First-principles data

According to r2SCAN meta-GGA, As2 Fe1 La2 O2 Ru1 (space group P-4m2, No. 115) has a number of electrons in occupied 4d states per Ru atom of 7.5, a barycentre of the filled part of the Ru 4d band referenced to the Fermi energy of -2.66 eV, a number of electrons in occupied 4s states per As atom of 1.6, a barycentre of the filled part of the As 4s band referenced to the Fermi energy of -11.81 eV, a number of electrons in occupied 4p states per As atom of 3.7 and a barycentre of the filled part of the As 4p band referenced to the Fermi energy of -3.93 eV.
At the r2SCAN meta-GGA level, Ge3 Ni2 Zr1 (space group I4/mmm, No. 139) shows a number of electrons in occupied 4d states per Zr atom of 3.1, a barycentre of the filled part of the Zr 4d band referenced to the Fermi energy of -2.50 eV, a number of electrons in occupied 3d states per Ni atom of 8.9, a barycentre of the filled part of the Ni 3d band referenced to the Fermi energy of -2.56 eV, a number of electrons in occupied 4s states per Ge atom of 1.4 and a barycentre of the filled part of the Ge 4s band referenced to the Fermi energy of -9.49 eV.
According to r2SCAN meta-GGA, Fe7 Ge6 Ta4 (space group Im-3m, No. 229) has a number of electrons in occupied 4p states per Ge atom of 3.1 and a barycentre of the filled part of the Ge 4p band referenced to the Fermi energy of -4.36 eV.
At the r²SCAN+rVV10 level, C6H18I2N2 (space group P21/c) shows a number of electrons in occupied 2p states per C atom of 3.0, a barycentre of the filled part of the C 2p band referenced to the valence band edge Ev of -4.82 eV, a number of electrons in occupied 1s states per H atom of 0.6, a barycentre of the filled part of the H 1s band referenced to the valence band edge Ev of -5.75 eV, a number of electrons in occupied 2p states per N atom of 3.9 and a barycentre of the filled part of the N 2p band referenced to the valence band edge Ev of -8.14 eV.